Na3Be4As4 (space group P-6m2) / GGA-PBE / mean atomic volume 21 Å³/atom
InSi2SCl (space group P3m1), temperature: 300, bands: hse06, carriers: electrons, doping: 19 / derived from HSE06 and from r²SCAN's bands fitted to HSE06's (with spin-orbit coupling) / calculated electronic band gap E_g with SOC included 2.21 eV
delafossite CuAlO2 (space group R-3m) / r²SCAN / Debye average elastic wave velocity (v_m) 4.48 km/s / highest acoustic velocity v_max over all propagation directions 10.79 km/s / minimum sound velocity over all directions 2.85 km/s / polycrystalline acoustic impedance 39.7 MRayl / Cahill minimum thermal conductivity κ_min at room temperature 1.45 W/m-K
RhPtSn (space group Pnma), element: Sn / PBEsol, harmonic / lowest non-acoustic phonon frequency at Γ using the PBEsol functional (negative values denote imaginary modes) 50 cm-1 / highest Γ-point phonon frequency without LO-TO splitting (PBEsol) 216 cm-1 / lowest phonon frequency at cell-doubling q-points (PBEsol, negative if imaginary) 29 cm-1 / PBEsol minimum phonon frequency ω_min (negative if imaginary, otherwise set to 0) 0 cm-1 / highest phonon frequency calculated with PBEsol 217 cm-1 / ⟨ω_ph⟩ from PBEsol 127 cm-1
Th5Bi3Sb (space group P63/mcm) / r²SCAN+rVV10 / mean atomic volume 30 Å³/atom
Cs2S2 (space group P63/mmc) / r²SCAN+rVV10 / formation enthalpy -1.2 eV atom⁻¹
SnTe (space group Cmcm) / HSE / calculated energy band gap 0.2 eV [experimental value: SnTe (phase not stated): band gap = 0.3 eV (8e+20 carriers per cm³, 4.2 K, p-type, tunnelling)]
Li2PtGa (space group F-43m) / r²SCAN / solar absorptance α_s (flat surface) 21 % / −ε′/ε″ (633 nm) 2.72 / 633 nm reflectivity 85 % / T_vis (daylight, 10 nm thick film) 45 % / reflectance difference between polarizations at 633 nm 0 points / principal plasma energy ratio ħω_p,mid/ħω_p,max 1
NbNiP2 (space group Pnma) / r²SCAN / transport spin polarisation P_t (negative for minority spin) 0.0 % / smallest principal plasma frequency 2.42 eV / plasma frequency maximized over polarization directions 3.03 eV / resistivity–MFP product 26.2 10⁻¹⁶ Ω m² / ρλ along the best axis 22.6 10⁻¹⁶ Ω m² / worst-axis ρλ product 31.4 10⁻¹⁶ Ω m²
LaIrP (space group P213) / GGA-PBEsol / mean atomic volume 20 Å³/atom
NaLaTiO4 (space group P4/nmm) / a calculation of effective masses (r²SCAN on HSE06's structure, without spin-orbit coupling) / r2SCAN-calculated average m_h* 7.23 m0 / m*_DOS,e 2.47 m0 / electron effective mass in the lightest direction 0.61 m0 / energy separation to the next conduction band at the CBM 0.00 eV / hole DOS mass 13.85 m0 / minimum eigenvalue of the hole effective-mass tensor 4.98 m0
Li4HgP2 (space group Pmn21) / the Wannier-Mott model (on r²SCAN's masses and permittivity) / exciton binding energy in the hydrogenic Wannier model 0.012 eV / Wannier-Mott exciton radius 57.0 Å
GaAlV2O8 (space group P2) / r²SCAN / mean atomic volume 9 Å³/atom
B2 PdAl (space group Pm-3m) / r²SCAN+rVV10 / mass per unit volume 7.86 g/cm³ / energy relative to the most stable decomposition products 34 meV atom⁻¹ / atomization energy per atom 4.98 eV atom⁻¹ / N(E_F) 0.30 per eV per atom [experimental value: density = 7.812 g/cm³ (cubic, phase stable above 1128 K, X-ray)]
Y2TcRu2Al (space group C2/m), wavelength: 450, thickness: 10 / GGA-PBEsol / minimum plasma frequency over polarization directions 3.92 eV / 450 nm reflectivity 59 % / −ε′/ε″ (450 nm) 0.31 / L* colour parameter 82 / color coordinate a* 1 / colour coordinate b* 1
RbK3Nb3SbO12 (space group R-3m) / r²SCAN / mass per unit volume 4.44 g/cm³ / energy relative to the most stable decomposition products 41 meV atom⁻¹ / atomization energy per atom 5.44 eV atom⁻¹
ordered NBr0.5Cl0.5 (space group R3m) / r²SCAN+D4 / nuclear quadrupole resonance frequency of ⁷⁹Br 450.2 MHz
SrRhSi (space group Pnma) / r²SCAN / magnetic moment per atom 0.0 Bohr magnetons per atom
La2LuSn (space group P4/mmm) / r²SCAN / electrical resistivity due to phonon scattering at room temperature in the direction of highest conductivity, calculated with r²SCAN 73.81 μΩ-cm / maximum-to-minimum directional resistivity ratio from the r²SCAN functional 1.12 / electrical resistivity due to phonon scattering at 77 K, calculated with Ziman's formula and the r2SCAN functional 18.00 μΩ-cm / phonon-limited temperature coefficient of resistivity α (r2SCAN, 300 K) 0.34 % per K / Drude momentum relaxation time at room temperature calculated with r²SCAN 4.8 fs / r2SCAN plasma frequency 3.56 eV
AlSe (space group Pnnm) / r²SCAN / calculated energy band gap 1.9 eV
PbI2 (space group Pnnm) / r²SCAN+rVV10 / frequency of the lowest-lying optical mode 21 cm-1 / maximum vibrational wavenumber 126 cm-1
LiVN2 (space group R-3m) / HSE / calculated smallest direct gap 0.27 eV
IrSBr (space group Pmmn) / r²SCAN+rVV10 / calculated energy band gap 0.3 eV
InAlTe3 (space group R3m) / at 0 K, r²SCAN+rVV10 / maximum clamped Pockels coefficient r^S 8.40 pm/V / largest n³r at constant strain 190.6 pm/V / clamped (n³r/ε)_max with ε along the field 20.73 pm/V
ordered Hf0.5Ti1.5Sn (space group P-6m2) / r²SCAN / magnetic moment per atom 0.0 Bohr magnetons per atom
LuAgSeS (space group I41md) / r²SCAN / mass per unit volume 7.33 g/cm³ / energy relative to the most stable decomposition products 55 meV atom⁻¹ / atomization energy per atom 4.57 eV atom⁻¹
LaBe2Al (space group R3m) / PBEsol with the coupling to phonons / γ 6.02 mJ/(mol K²)
InSiP2N5 (space group P212121) / r²SCAN / mean atomic volume 12 Å³/atom
TiV3C2As2 (space group P3m1) / r²SCAN / calculated energy band gap 0.0 eV
SrTe3 (space group P-421m) / r²SCAN+rVV10 / mass per unit volume 5.97 g/cm³ / energy relative to the most stable decomposition products 72 meV atom⁻¹ / atomization energy per atom 3.31 eV atom⁻¹
Zr3Ru3GeAs2 (space group P-62m) / r²SCAN / mean atomic volume 16 Å³/atom
RbCuAu2 (space group P6/mmm) / r²SCAN+rVV10, from the optical spectrum / intraband plasma frequency 6.16 eV